First-principles data

formula, space group, method, calculated energy band gap [eV]
C8H10N2O3, Cc, HSE06+D3(BJ), 3.66
LiAgHgSiTe4, "Pc, no. 7", r²SCAN, 0.88